L12 PdCu3 in Pm-3m, -1% (111) biaxial strain; DFT-PBEsol; lowest optical phonon at the zone centre (negative if imaginary): 153.7 cm⁻¹
MoO3 in Pm-3m, on the lattice of ReO3; BLYP+U (remark: without LO-TO splitting); highest zone-center phonon: 523 cm-1 [experiment: unstrained MoO3 (Pnma): highest zone-centre phonon = 996 cm⁻¹ (298 K, b_u Mo-O1 stretch, infrared spectroscopy)]